Relaxed structures from a DFT study of CH2CH2OH adsorbed on Ru(0001) precovered with 2.9 CH2CHCH2 per nm²

They can include metastable forms and reference structures, such as a clean host or a free molecule. Learned potentials proposed many of the starting structures, and made any amorphous part.

A slab (C11H20ORu64), relaxed in rev-vdW-DF2 with the first 32 atoms held:
96
Lattice="10.8425 0 0 -5.4212 9.3898 0 0 0 22.5" pbc="T T F"
Ru 0 1.565 6
Ru 2.711 1.565 6
Ru 5.421 1.565 6
Ru 8.132 1.565 6
Ru -1.355 3.912 6
Ru 1.355 3.912 6
Ru 4.066 3.912 6
Ru 6.777 3.912 6
Ru -2.711 6.26 6
Ru 0 6.26 6
Ru 2.711 6.26 6
Ru 5.421 6.26 6
Ru -4.066 8.607 6
Ru -1.355 8.607 6
Ru 1.355 8.607 6
Ru 4.066 8.607 6
Ru 1.355 0.783 8.138
Ru 4.066 0.783 8.138
Ru 6.777 0.783 8.138
Ru 9.487 0.783 8.138
Ru 0 3.13 8.138
Ru 2.711 3.13 8.138
Ru 5.421 3.13 8.138
Ru 8.132 3.13 8.138
Ru -1.355 5.477 8.138
Ru 1.355 5.477 8.138
Ru 4.066 5.477 8.138
Ru 6.777 5.477 8.138
Ru -2.711 7.825 8.138
Ru 0 7.825 8.138
Ru 2.711 7.825 8.138
Ru 5.421 7.825 8.138
Ru 0.004 6.263 10.247
Ru -4.051 8.609 10.246
Ru 0 1.563 10.265
Ru 2.711 1.565 10.258
Ru 5.428 1.556 10.258
Ru 8.134 1.558 10.256
Ru -1.348 3.917 10.269
Ru 1.355 3.907 10.277
Ru 4.084 3.907 10.259
Ru 6.771 3.904 10.281
Ru 2.731 6.244 10.286
Ru 5.428 6.246 10.271
Ru -2.688 6.267 10.267
Ru -1.339 8.598 10.261
Ru 1.373 8.613 10.288
Ru 4.073 8.608 10.275
Ru 1.391 0.794 12.29
Ru 4.049 0.793 12.334
Ru 2.703 3.139 12.296
Ru 8.132 3.105 12.296
Ru 1.33 5.47 12.328
Ru 6.805 5.466 12.329
Ru -0.005 7.815 12.298
Ru 2.72 7.791 12.342
Ru 5.461 7.838 12.279
Ru 6.762 0.764 12.378
Ru 9.53 0.758 12.374
Ru 0.02 3.117 12.372
Ru 5.401 3.14 12.387
Ru -1.428 5.475 12.359
Ru 4.03 5.519 12.379
Ru -2.695 7.869 12.435
C -2.537 5.618 14.242
C 5.306 1.603 14.314
H 7.188 5.387 14.323
C 3.606 6.482 14.283
H 3.301 7.588 14.286
H 4.302 1.084 14.357
C -1.089 2.172 14.443
H 1.024 6.746 14.422
C 9.818 0.737 14.518
C 6.464 0.768 14.521
C 0.056 3.029 14.536
C 5.276 3.023 14.544
C -2.291 7.045 14.491
C -3.339 8.017 14.531
H 8.761 2.642 14.579
O 1.272 5.802 14.599
H -4.362 7.654 14.708
H 4.583 6.528 14.799
H -0.059 0.339 14.854
H 0.975 2.559 14.909
H 4.322 3.441 14.872
H -0.097 4.041 14.912
H -2.044 4.904 14.918
H -1.318 7.316 14.915
H 0.831 9.141 14.872
H 8.968 0.221 14.97
H -3.131 8.984 15
H 7.28 1.245 15.074
H 6.144 3.446 15.064
C 2.595 5.795 15.186
H 2.837 4.733 15.34
H 2.52 6.282 16.178

A slab (C11H20ORu64), relaxed in rev-vdW-DF2 with the first 32 atoms held:
96
Lattice="10.8425 0 0 -5.4212 9.3898 0 0 0 22.5" pbc="T T F"
Ru 0 1.565 6
Ru 2.711 1.565 6
Ru 5.421 1.565 6
Ru 8.132 1.565 6
Ru -1.355 3.912 6
Ru 1.355 3.912 6
Ru 4.066 3.912 6
Ru 6.777 3.912 6
Ru -2.711 6.26 6
Ru 0 6.26 6
Ru 2.711 6.26 6
Ru 5.421 6.26 6
Ru -4.066 8.607 6
Ru -1.355 8.607 6
Ru 1.355 8.607 6
Ru 4.066 8.607 6
Ru 1.355 0.783 8.138
Ru 4.066 0.783 8.138
Ru 6.777 0.783 8.138
Ru 9.487 0.783 8.138
Ru 0 3.13 8.138
Ru 2.711 3.13 8.138
Ru 5.421 3.13 8.138
Ru 8.132 3.13 8.138
Ru -1.355 5.477 8.138
Ru 1.355 5.477 8.138
Ru 4.066 5.477 8.138
Ru 6.777 5.477 8.138
Ru -2.711 7.825 8.138
Ru 0 7.825 8.138
Ru 2.711 7.825 8.138
Ru 5.421 7.825 8.138
Ru 0.007 6.258 10.248
Ru -4.056 8.613 10.236
Ru -0.002 1.565 10.267
Ru 2.722 1.564 10.253
Ru 5.436 1.556 10.257
Ru 8.14 1.557 10.263
Ru -1.347 3.917 10.263
Ru 1.356 3.91 10.283
Ru 4.076 3.901 10.255
Ru 6.765 3.904 10.286
Ru 2.732 6.247 10.292
Ru 5.426 6.246 10.267
Ru -2.683 6.264 10.267
Ru -1.342 8.607 10.261
Ru 1.374 8.601 10.286
Ru 4.073 8.606 10.284
Ru 1.379 0.791 12.289
Ru 6.767 0.756 12.331
Ru 2.71 3.134 12.298
Ru 8.142 3.107 12.296
Ru 1.327 5.474 12.338
Ru 6.809 5.464 12.315
Ru 0.009 7.833 12.3
Ru 5.469 7.845 12.288
Ru 4.074 0.795 12.376
Ru 9.493 0.755 12.388
Ru 0.025 3.108 12.366
Ru 5.433 3.144 12.392
Ru -1.422 5.484 12.361
Ru 4.029 5.512 12.379
Ru 2.71 7.797 12.353
Ru -2.702 7.851 12.397
C -2.574 5.676 14.231
H 7.173 5.367 14.306
C 3.615 6.394 14.319
H 3.348 7.502 14.349
C 5.38 1.746 14.397
C -1.247 2.218 14.406
C -3.569 8.014 14.413
C 4.142 1.018 14.526
H 6.312 1.137 14.476
H 8.649 2.796 14.49
C -0.021 2.96 14.524
H 1.036 6.735 14.468
C -2.444 7.12 14.464
H 6.273 7.565 14.549
C 9.484 0.793 14.554
C 5.521 3.16 14.566
O 1.257 5.776 14.596
H 4.589 6.373 14.841
H 8.525 0.416 14.924
H 3.309 1.598 14.946
H 0.828 2.398 14.936
H 6.491 3.512 14.925
H -0.086 3.982 14.904
H -2.04 5.011 14.928
H -1.523 7.461 14.946
H -3.476 8.995 14.886
H 4.236 0.021 14.964
H 10.35 0.286 14.995
H 4.672 3.685 15.014
C 2.579 5.695 15.183
H 2.786 4.618 15.277
H 2.516 6.133 16.199

A slab (C11H20ORu64), relaxed in rev-vdW-DF2 with the first 32 atoms held:
96
Lattice="10.8425 0 0 -5.4212 9.3898 0 0 0 22.5" pbc="T T F"
Ru 0 1.565 6
Ru 2.711 1.565 6
Ru 5.421 1.565 6
Ru 8.132 1.565 6
Ru -1.355 3.912 6
Ru 1.355 3.912 6
Ru 4.066 3.912 6
Ru 6.777 3.912 6
Ru -2.711 6.26 6
Ru 0 6.26 6
Ru 2.711 6.26 6
Ru 5.421 6.26 6
Ru -4.066 8.607 6
Ru -1.355 8.607 6
Ru 1.355 8.607 6
Ru 4.066 8.607 6
Ru 1.355 0.783 8.138
Ru 4.066 0.783 8.138
Ru 6.777 0.783 8.138
Ru 9.487 0.783 8.138
Ru 0 3.13 8.138
Ru 2.711 3.13 8.138
Ru 5.421 3.13 8.138
Ru 8.132 3.13 8.138
Ru -1.355 5.477 8.138
Ru 1.355 5.477 8.138
Ru 4.066 5.477 8.138
Ru 6.777 5.477 8.138
Ru -2.711 7.825 8.138
Ru 0 7.825 8.138
Ru 2.711 7.825 8.138
Ru 5.421 7.825 8.138
Ru -4.057 8.604 10.237
Ru 0.007 1.572 10.278
Ru 2.713 1.565 10.275
Ru 5.423 1.558 10.282
Ru 8.149 1.56 10.27
Ru -1.343 3.914 10.258
Ru 1.367 3.916 10.252
Ru 4.074 3.913 10.252
Ru 6.772 3.917 10.259
Ru -2.716 6.259 10.284
Ru -0.001 6.263 10.262
Ru 2.72 6.264 10.271
Ru 5.43 6.257 10.271
Ru -1.352 8.613 10.279
Ru 1.359 8.611 10.265
Ru 4.073 8.619 10.275
Ru 6.783 0.784 12.338
Ru 2.691 3.144 12.298
Ru 5.432 3.13 12.314
Ru 8.121 3.118 12.287
Ru -1.38 5.428 12.32
Ru -2.716 7.839 12.333
Ru 0.003 7.816 12.319
Ru 2.735 7.84 12.302
Ru 5.419 7.853 12.302
Ru 1.374 0.788 12.411
Ru 4.056 0.832 12.364
Ru 9.471 0.796 12.387
Ru -0.015 3.213 12.368
Ru 1.367 5.537 12.389
Ru 4.068 5.493 12.366
Ru 6.799 5.477 12.389
C -0.421 4.468 14.236
C -3.782 8.89 14.181
H -1.291 5.19 14.343
C 1.035 6.561 14.305
H -2.968 8.089 14.279
H 5.478 3.607 14.409
C 5.51 4.726 14.354
H 0.111 7.191 14.411
C 2.139 0.826 14.477
C 3.605 1.043 14.484
C 0.856 5.139 14.48
C 4.249 5.402 14.514
O 6.869 0.667 14.565
C 9.274 0.711 14.554
C 6.798 5.325 14.55
H -4.699 8.543 14.681
H 1.9 7.028 14.79
H 6.046 1.084 14.887
H 3.875 2.017 14.924
H 7.981 2.415 14.895
H -0.659 3.604 14.876
H 7.592 4.652 14.89
H 3.444 4.782 14.916
H 3.927 9.054 14.904
H 4.151 0.227 14.996
H -0.692 1.248 14.954
H 1.609 4.58 15.041
H 4.303 6.394 14.982
C 8.036 1.333 15.139
H 1.499 1.507 15.053
H 6.807 6.295 15.06
H 7.961 1.209 16.238

A slab (C11H20ORu64), relaxed in rev-vdW-DF2 with the first 32 atoms held:
96
Lattice="10.8425 0 0 -5.4212 9.3898 0 0 0 22.5" pbc="T T F"
Ru 0 1.565 6
Ru 2.711 1.565 6
Ru 5.421 1.565 6
Ru 8.132 1.565 6
Ru -1.355 3.912 6
Ru 1.355 3.912 6
Ru 4.066 3.912 6
Ru 6.777 3.912 6
Ru -2.711 6.26 6
Ru 0 6.26 6
Ru 2.711 6.26 6
Ru 5.421 6.26 6
Ru -4.066 8.607 6
Ru -1.355 8.607 6
Ru 1.355 8.607 6
Ru 4.066 8.607 6
Ru 1.355 0.783 8.138
Ru 4.066 0.783 8.138
Ru 6.777 0.783 8.138
Ru 9.487 0.783 8.138
Ru 0 3.13 8.138
Ru 2.711 3.13 8.138
Ru 5.421 3.13 8.138
Ru 8.132 3.13 8.138
Ru -1.355 5.477 8.138
Ru 1.355 5.477 8.138
Ru 4.066 5.477 8.138
Ru 6.777 5.477 8.138
Ru -2.711 7.825 8.138
Ru 0 7.825 8.138
Ru 2.711 7.825 8.138
Ru 5.421 7.825 8.138
Ru 4.071 3.902 10.239
Ru 6.791 3.913 10.246
Ru 4.074 8.601 10.245
Ru 0.009 1.552 10.269
Ru 2.714 1.572 10.259
Ru 5.431 1.573 10.266
Ru 8.148 1.555 10.27
Ru -1.337 3.899 10.268
Ru 1.362 3.894 10.287
Ru -2.697 6.253 10.288
Ru 0.009 6.256 10.287
Ru 2.715 6.269 10.277
Ru 5.437 6.255 10.269
Ru -4.049 8.607 10.272
Ru -1.352 8.585 10.259
Ru 1.362 8.595 10.266
Ru 6.792 0.774 12.292
Ru 2.709 3.117 12.329
Ru 8.112 3.112 12.304
Ru -1.339 5.434 12.349
Ru 1.381 5.479 12.325
Ru 4.071 5.473 12.314
Ru 6.792 5.491 12.35
Ru -2.777 7.83 12.343
Ru 0.001 7.838 12.345
Ru 5.423 7.806 12.306
Ru 1.425 0.748 12.364
Ru 4.111 0.765 12.363
Ru 9.505 0.794 12.391
Ru -0.008 3.176 12.364
Ru 5.437 3.15 12.416
Ru 2.726 7.833 12.377
C 4.15 4.014 14.143
C -0.637 4.101 14.246
C 6.652 4.056 14.199
C -3.033 9.169 14.237
C -0.484 9.311 14.22
H -1.345 5.018 14.276
H 4.11 5.138 14.313
H -0.436 8.181 14.346
H 6.66 5.182 14.365
H -2.912 8.044 14.372
H 5.078 8.206 14.432
C 4.107 8.756 14.37
C 3.636 0.511 14.46
C 5.406 3.392 14.52
C 2.92 7.95 14.531
C 9.572 0.784 14.559
H 3.235 3.56 14.571
O 1.381 5.448 14.604
H 5.797 0.408 14.702
H -1.256 3.323 14.723
H 7.545 3.61 14.662
H 0.941 6.325 14.65
H 1.538 0.067 14.874
H -0.325 1.224 14.889
H 3.097 6.95 14.936
H 8.685 1.232 15.024
H 2.085 8.464 15.027
H 3.582 1.429 15.053
H 5.417 2.501 15.153
C 0.497 4.454 15.182
H 1.125 3.571 15.376
H 0.15 4.853 16.155

A slab (C11H20ORu64), relaxed in rev-vdW-DF2 with the first 32 atoms held:
96
Lattice="10.8425 0 0 -5.4212 9.3898 0 0 0 22.5" pbc="T T F"
Ru 0 1.565 6
Ru 2.711 1.565 6
Ru 5.421 1.565 6
Ru 8.132 1.565 6
Ru -1.355 3.912 6
Ru 1.355 3.912 6
Ru 4.066 3.912 6
Ru 6.777 3.912 6
Ru -2.711 6.26 6
Ru 0 6.26 6
Ru 2.711 6.26 6
Ru 5.421 6.26 6
Ru -4.066 8.607 6
Ru -1.355 8.607 6
Ru 1.355 8.607 6
Ru 4.066 8.607 6
Ru 1.355 0.783 8.138
Ru 4.066 0.783 8.138
Ru 6.777 0.783 8.138
Ru 9.487 0.783 8.138
Ru 0 3.13 8.138
Ru 2.711 3.13 8.138
Ru 5.421 3.13 8.138
Ru 8.132 3.13 8.138
Ru -1.355 5.477 8.138
Ru 1.355 5.477 8.138
Ru 4.066 5.477 8.138
Ru 6.777 5.477 8.138
Ru -2.711 7.825 8.138
Ru 0 7.825 8.138
Ru 2.711 7.825 8.138
Ru 5.421 7.825 8.138
Ru -1.35 3.917 10.223
Ru -0.001 1.577 10.287
Ru 2.727 1.562 10.262
Ru 5.429 1.552 10.284
Ru 8.141 1.554 10.265
Ru 1.37 3.913 10.284
Ru 4.072 3.904 10.27
Ru 6.774 3.909 10.285
Ru 0.002 6.246 10.261
Ru 5.428 6.25 10.259
Ru -2.699 6.254 10.293
Ru 2.71 6.253 10.252
Ru -4.05 8.604 10.259
Ru -1.36 8.608 10.267
Ru 1.369 8.605 10.264
Ru 4.062 8.603 10.268
Ru 1.371 0.798 12.304
Ru 6.786 0.777 12.311
Ru 2.716 3.135 12.312
Ru 5.412 3.103 12.337
Ru 8.125 3.111 12.342
Ru -1.341 5.457 12.321
Ru 6.759 5.5 12.341
Ru 0.001 7.808 12.305
Ru 5.418 7.843 12.283
Ru 4.096 0.768 12.376
Ru 9.535 0.779 12.373
Ru 0.007 3.127 12.406
Ru 1.396 5.463 12.395
Ru 4.135 5.473 12.354
Ru -2.706 7.797 12.381
Ru 2.72 7.855 12.371
C -1.313 3.615 14.092
H 8.431 3.244 14.218
C 5.229 5.571 14.238
H 6.379 5.716 14.244
C 1.329 7.088 14.32
H 1.793 0.563 14.41
H 0.287 7.513 14.355
C -2.686 9.358 14.367
C 3.94 0.727 14.537
C 9.926 1.181 14.486
C -0.39 2.561 14.482
C -2.831 7.938 14.542
C 2.39 8.044 14.493
O 5.582 3.18 14.614
H 6.562 3.27 14.563
H -1.247 4.606 14.581
C 1.423 5.67 14.55
H 4.899 6.502 14.738
H 2.057 9.056 14.756
H 8.919 1.105 14.928
H 3.81 1.76 14.864
H -3.815 7.614 14.895
H 4.784 0.223 15.023
H -0.253 0.448 14.966
H 0.541 5.194 14.982
H 2.356 5.335 15.015
H -2.003 7.421 15.043
H 0.477 2.823 15.102
H 3.268 7.724 15.066
C 5.03 4.392 15.177
H 3.962 4.176 15.336
H 5.504 4.55 16.166
